DFT results

* amorphous HfO$_{2}$ with a surface F density of 6.7 nm⁻², reaction [C4H9S]* + Ru(tmm)(CO)3 → [C4H9S]Ru(tmm)(CO)2* + CO (Ru(tmm)(CO)3 = tricarbonyl(trimethylenemethane)ruthenium) at a full inhibitor layer of butanethiol (bound by BuSH + F* → C4H9S* + HF; 4.2 per nm²), in-plane cell area 1.19 nm², pressure of the gas 10 Pa: transition-state theory on rev-vdW-DF2//r²SCAN+rVV10 (remark: not checked against measurements; an unconfirmed saddle; one patch of a glass that a learned potential made; the slab has a lower form; with estimated vibrations) Arrhenius activation energy of the reaction from the adsorbed state at 250 °C 2.35 eV, log k (base 10, k in s⁻¹) for the surface reaction from the adsorbed state at 250 °C -10.0, log10(k_−1/s⁻¹) for the reverse step at 250 °C 9.3, log10 of the reactive sticking coefficient at 250 °C -22.8
* bare TiN(100), reaction MoCl5 → MoCl4* + Cl* at a full inhibitor layer of isopropanol (bound by iPrOH → C3H7O* + ½ H2; 5.0 per nm²), 1.78 nm² cell, gas at 10 Pa: transition-state theory on optB88-vdW//r²SCAN+rVV10 (remark: not checked against measurements; each molecule is taken to wait as the bound ion; from a constrained structure, not a true saddle; the adsorbed precursor is ionized, so this holds only at about one per cell; with estimated vibrations) Arrhenius activation energy of the reaction from the adsorbed state at 400 °C 0.46 eV, log k (base 10, k in s⁻¹) for the surface reaction from the adsorbed state at 400 °C 7.3, log10 of the forward rate per site in s⁻¹ at 400 °C, ignoring the reverse reaction 4.1
* clean W(110) surface, reaction Hf(MeCp)2Me2 → C14H19Hf* + H* (by C-H scission; Hf(MeCp)2Me2 = dimethylbis(methylcyclopentadienyl)hafnium) at a full inhibitor layer of acetic acid (bound by AcOH → C2H3O2* + ½ H2; 7.4 per nm²), in-plane cell area 1.48 nm², pressure of the gas 10 Pa: transition-state theory on rev-vdW-DF2//r²SCAN+rVV10 (remark: not checked against measurements; from a constrained structure, not a true saddle; its electronic state is in doubt; the inhibitors move aside, over an unknown barrier; with estimated vibrations) Arrhenius activation energy of the reaction from the adsorbed state at 250 °C 4.66 eV, log k (base 10, k in s⁻¹) for the surface reaction from the adsorbed state at 250 °C -33.6
* amorphous SiO2 with 4.1 OH per nm², reaction [C6H5O3P]H* + MoO2Cl2 → [C6H5O3P]MoO2Cl* + HCl at a full inhibitor layer of phenylphosphonic acid (bound by PhPO3H2 + OH* → PC6H6O3* + H2O; 3.4 per nm²), less one molecule per cell,, 1.45 nm² cell, gas at 10 Pa: transition-state theory on ωB97M-V//r²SCAN+rVV10 (remark: not checked against measurements; one patch of a glass that a learned potential made; the slab has a lower form; with estimated vibrations) Arrhenius activation energy of the reaction from the adsorbed state at 400 °C 1.13 eV, log k (base 10, k in s⁻¹) for the surface reaction from the adsorbed state at 400 °C 4.8, log10 of the reactive sticking coefficient at 400 °C -2.4